We ran binary-encounter-Bethe (BEB) theory on Hartree-Fock orbitals with an ωB97M-V threshold on gaseous Ta(O)Me3 (name: trimethyloxotantalum) (remark: not checked against measurements; Hartree-Fock's electronic state may differ from DFT's) and found that its total electron-impact ionization cross section at 100 eV is 14.3 Å², its total electron-impact ionization cross section at 200 eV is 11.4 Å², its total electron-impact ionization cross section at 500 eV is 6.78 Å² and its total electron-impact ionization cross section at 1000 eV is 4.13 Å².